## rocksalt MgO, complex of substitutional scandium on the magnesium site and substitutional nitrogen on the oxygen site, ground-state structure at each charge state q
HSE06 results
remark: the pair may not be bound; the supercell may bias an open shell's anisotropy; not checked against measurements
transition level above the valence band top at a hydrostatic volume change of -1.5% (+2/+1): 0.367 eV
transition level above the valence band top at a hydrostatic volume change of +1.5% (+2/+1): 0.464 eV
transition level above the valence band top at -2% biaxial strain in the (001) plane in the most favourable orientation (+2/+1): 0.263 eV
transition level above the valence band top at +2% biaxial strain in the (001) plane in the most favourable orientation (+2/+1): 0.480 eV
transition level above the valence band top at -1% strain under uniaxial stress along [110] in the most favourable orientation (+2/+1): 0.338 eV
transition level above the valence band top at +1% strain under uniaxial stress along [110] in the most favourable orientation (+2/+1): 0.367 eV

## alpha-quartz SiO2, complex of a vacant silicon site and substitutional zirconium on the silicon site, net spin moment: 1 μB for charge +1, 0 μB for charge 0
HISS results
remark: such values missed their lab check
emission width at 0 K (electron capture at charge +1): 0.67 eV

## reaction Zr(CH3)2Cp2* → Zr(cyclo[CCHCHCHCH])(CH3)2(Cp)* + H* on Si-terminated ZrSi2(021) (axes c < a < b)
rev-vdW-DF2 results
remark: a lower path, on which other bonds change too, may exist
C-H distance in the transition state (breaking bond): 1.56 Å
magnitude of the transition state's imaginary frequency (rigid slab): 493 cm-1
net Bader charge on the adsorbate in the transition state: -1.01 e
zero-point correction to the forward barrier: -0.15 eV

## clean Pt(111) single-crystal surface, ordered monolayer of C6H6O (R-OH → RO* + ½ H2, R = phenyl), surface density 5 molecules per nm², 2 in each cell
optB88-vdW on rev-vdW-DF2 geometries results
remark: this kind of calculation missed its lab check; such changes were mostly too negative; noisy by about 0.05 eV
change in work function on coating: -1.65 eV

## hydroxylated α-Al2O3(0001), with 15.3 bridging OH per nm², C atom (bonded to 3 H and C) of intact adsorbed AlH3(NEtMe2), coverage 0.73 per nm²
r2SCAN ΔSCF on r2SCAN+rVV10 geometries results
remark: not checked against measurements
core-level C 1s binding-energy shift (relative to C bonded to 3 H and C in gaseous AlH3(NEtMe2)): -1.04 eV
initial-state part of the C 1s shift (relative to C bonded to 3 H and C in gaseous AlH3(NEtMe2)): -0.33 eV
final-state (screening) part of the C 1s shift (relative to C bonded to 3 H and C in gaseous AlH3(NEtMe2)): -0.71 eV

## BPSG (Si28B6P4O75 model, Si:B:P = 14:3:2), reaction P-O + HCl → P-Cl + H-O of one molecule with one P-O bond, single typical bond, r = 1.56 Å, nearest neighbors 4 O for the attacked P and 1 P + 1 Si for the leaving O, θ = 138° at that O, molecule alongside but not yet reacted
r2SCAN+rVV10 results
remark: the glass is a bond-switching model
Bader charge of the attacked P: 3.77 e
Bader charge of the leaving O: -1.59 e
Bader charge of the molecule's Cl: -0.36 e
Bader charge of the transferred H: 0.35 e

## H atom in an interstitial position near the boundary between monoclinic ZrO2(001) and amorphous SiO2, z = 0.1 Å into a-SiO2 (z = 0 at interface 1), nearest bonded atoms 1 O at q = +1, 1 Si and 1 Zr at q = -1
HSE06 results
remark: one site in one model; one charge is only metastable; the H stays a proton, with its electrons on the stack's own atoms; a charge may be bound only by the small cell; this method missed its lab check
transition level above valence band of monoclinic ZrO2 (+1/0): 5.22 eV
transition level below conduction band of monoclinic ZrO2 (+1/0): -0.01 eV
transition level above valence band of amorphous SiO2 (+1/0): 5.76 eV
transition level below conduction band of amorphous SiO2 (+1/0): 1.72 eV

## GaAs [F-43m], ordered alloy with Mn substituting for 1 of 8 Ga atoms, neutral Ga7MnAs8 supercell, space group F-43m, (111)[11-2] shear, all other stress components relaxed
r²SCAN results
magnetic moment (per 16-atom cell, at 0% shear strain): 4 μB
magnetic moment (per 16-atom cell, at 1.4% shear strain): 4 μB
magnetic moment (per 16-atom cell, at 3.5% shear strain): 4 μB
magnetic moment (per 16-atom cell, at 7% shear strain): 4 μB
magnetic moment (per 16-atom cell, at 10.5% shear strain): 4.01 μB
magnetic moment (per 16-atom cell, at 14% shear strain): 4.01 μB

## O vacancy near the SiO2/Si(001) interface (model 2), 5.2 Å into the a-SiO2 from interface 1
HSE06 results
remark: one site in one model; a metastable level; this method missed its lab check
transition level above valence band of Si (+2/+1): 0.50 eV

## w-AlN, complex of substitutional yttrium on the aluminum site and substitutional gallium on the aluminum site, charge +1, spin 1/2, about C1 symmetry, nucleus: Al with 4 N at 1.85 to 1.91 Å, 1.91 Å from the atom with the most spin
DD-PBE0 on HSE06 geometries results
quadrupole coupling eQVzz/h of ²⁷Al: 7.77 MHz
net spin on the atom (in its Voronoi cell): -0.006 electrons

## ordered In0.5Al0.5P [P-4m2], substitutional manganese on the indium site
r²SCAN results
distance from the Mn atom to its nearest neighbour, P (charge +1): 2.38 Å
displacement of the Mn atom from the lattice site (charge +1): 0.01 Å
distance from the Mn atom to its nearest neighbour, P (charge 0): 2.38 Å
displacement of the Mn atom from the lattice site (charge 0): 0.01 Å
distance from the Mn atom to its nearest neighbour, P (charge -1): 2.44 Å
displacement of the Mn atom from the lattice site (charge -1): 0.01 Å

## Ni2Al3 [P-3m1], interstitial P, P takes a site of Al and pushes that atom out, under 1 bar each of PH3 and H2, if no compound forms
r2SCAN+rVV10 on rescaled r2SCAN geometries results
remark: not checked against measurements; beyond the dilute limit, so only a formal value
log10 of the solubility in P atoms per host atom (800 °C): -1.7

## aqueous cleavage of the Si-C bond of Si(OH)F2-CH2SiH3 (a cluster model of SiC or SiCO) by water (helped by ethylenediamine), 3 added explicit waters, c(etchant) = 1 mol/L, along the associative path
ωB97M-V/SMD//B3LYP-D4 results
remark: this method missed its lab check
Gibbs energy barrier at 25 °C (largest rise from the reactants or any minimum reached first): 131.3 kJ/mol
log10 of the Eyring rate per bond in s⁻¹ (25 °C, 1 mol/L of etchant): -10.2
log10 of the second-order Eyring rate constant per bond in L mol⁻¹ s⁻¹ (25 °C, dilute limit): -7.8

## reaction Ni(CH2CHCH2)Cp(g) + 3 CH3CH(CH3)OH(g) → Ni(s) + 3 CH3C(CH3)O(g) + 8/3 CH3CHCH2(g)
RPBE//rev-vdW-DF2 results
remark: this method missed its lab check, putting depositions too far uphill
electronic reaction energy: -0.76 eV
reaction free energy with each gas at 1 bar (200 °C): -2.72 eV
reaction free energy with each gas at 1 bar (300 °C): -3.09 eV
reaction free energy with each gas at 1 bar (400 °C): -3.45 eV

## bond cleavage in SiH3CH3* giving SiH2CH3* + H* on Si-terminated C54-TiSi2(111) after preadsorption of 5.9 I atoms nm⁻², 1.36 nm² surface supercell
r2SCAN+rVV10//rev-vdW-DF2 results
remark: the same calculation in rev-vdW-DF2 missed its lab check on clean surfaces' barriers; the surface itself rearranges; the layer has a lower arrangement that the search missed; the layer rearranges into a higher form than its reference, and a lower one may exist
reverse activation barrier from the separately adsorbed products: 0.83 eV

## TS2 of Si–Si bond oxidation by H2O2(aq), Si(OH)3–SiH2F silicon model cluster, 3 further explicit waters, etchant at 1 mol/L, multistep oxidation; at this point: 2 Si-O bonds form, Si-Si breaks, O-O breaks and H transfer
ωB97M-V/SMD//B3LYP-D4 results
Si-Si Wiberg bond order (bond to the leaving group): 0.70
intrinsic atomic orbital charge on the central Si: 1.49 e
intrinsic atomic orbital charge on the leaving Si: 0.95 e
Si-O Wiberg bond order (forming bond): 0.17

## aqueous Cd–Se oxidation reaction between Br2 and the Cd(OH)(H2O)2–SeH molecular cluster model of CdSe, 1 M etchant, +3 explicit H2O, multi-step oxidation
ωB97M-V/SMD//B3LYP-D4 results
remark: this method missed its lab check; the vibrations don't confirm a saddle; includes the metal's uptake of water; the metal may hold too few waters
electronic energy of the fifth transition state relative to the separated reactants (Cd-Se breaks): -189.2 kJ/mol

## amorphous In-Ga-Zn oxide (In:Ga:Zn = 3:1:1), O atom (bonded to 1 In and 2 Ga; 3.62 Å from the defect) at an O vacancy (charge +2; the missing O was bonded to 1 In, 1 Ga and 1 Zn; nearest metals In at 2.1 Å, Ga at 2.1 Å, Zn at 2.4 Å, In at 3.2 Å and Ga at 3.3 Å)
r²SCAN results
remark: not checked against measurements; a learned potential made the glass; without the cell's charged background, about 0.2 eV higher per unit of positive charge; with the core hole its sign may differ
initial-state O 1s binding-energy shift (relative to its element's mean in the defect-free film): 0.41 eV
initial-state O 1s binding-energy shift (relative to the same atom without the defect): 0.15 eV

## hexagonal BN, complex of substitutional beryllium on the boron site and antisite boron on the nitrogen sublattice, at the measured lattice, charge 0, spin 1/2, about Cs symmetry, nucleus: B with 2 B at 1.59 Å, part of the defect and with the most spin
r2SCAN on HSE06 geometries results
remark: in a test radical the isotropic part was over 25% off the all-electron value
isotropic ¹¹B hyperfine coupling a: 103 MHz
axial ¹¹B hyperfine coupling b (A∥ = a + 2b): 35.2 MHz

## Si(100)-(2×1), with one NH2 and one H on each dimer, and every NH2 on the same side of the row, surface Si atom (bonded to 2 Si, and to O and Ru of the adsorbate; 2.4 Å below the adsorbate-free surface's top heavy atom) beside reacted RuO4 (split into ORu (on Si) and 3 × O (on Si)), coverage 0.85 per nm²
PBEsol ΔSCF on r2SCAN+rVV10 geometries results
remark: its lab check passed, but had no case like this; other products may be lower
core-level Si 2p3/2 binding energy (from the vacuum level of the adsorbate-free surface, calibrated to one measured line): 104.09 eV
core-level Si 2p3/2 binding-energy shift (relative to the substrate's own line): 0.71 eV

## amorphous phase of In-Ga-Zn-O with 1:4:1 cation stoichiometry, O atom (bonded to 3 Ga at 1.82 to 1.99 Å), sample 7, generated by quenching, no defect introduced
LAK on r2SCAN geometries results
remark: such values missed their lab check; a learned potential made the glass
quadrupole coupling C_Q of ¹⁷O: 3.71 MHz

## hexagonal La2O3 [P-3m1], Ti on La's site, net spin 1 μB at charge 0 and 0 μB at charge -1, in a metastable form at charge -1
r²SCAN results
remark: the host also self-traps holes; such energies were too low in their lab check
vertical emission energy if radiative (hole capture at charge -1): 3.29 eV

## m-HfO2, substitutional rhodium on the hafnium site, charge +1, spin 1, about C1 symmetry, nucleus: O with 1 Rh at 2.09 Å and 3 Hf at 2.17 to 2.30 Å, 2.09 Å from the atom with the most spin
PBEsol on HSE06 geometries results
isotropic ¹⁷O hyperfine coupling a: -1.82 MHz
axial ¹⁷O hyperfine coupling b (A∥ = a + 2b): -2.57 MHz
quadrupole coupling eQVzz/h of ¹⁷O: -4.00 MHz
net spin on the atom (in its Voronoi cell): 0.024 electrons

## InGaZnO4 [P2/m], complex of substitutional tin on the gallium site and substitutional nitrogen on the oxygen site, cation-ordered model, O sublattice site surrounded by 2 Ga + 2 Zn at 2.03 Å on average, spin moment 1 μB at charge +1 and 0 μB at charge 0, higher-energy local minimum at charge 0
DD-r2SCAN results
remark: such values missed their lab check
relaxation energy (charge +1, from the geometry of charge 0): 1.11 eV
Huang Rhys factor (charge +1, from the geometry of charge 0): 38
effective phonon energy (charge +1, along the +1/0 configuration coordinate): 25 meV
relaxation energy (charge 0, from the geometry of charge +1): 1.24 eV
Huang Rhys factor (charge 0, from the geometry of charge +1): 38
effective phonon energy (charge 0, along the +1/0 configuration coordinate): 29 meV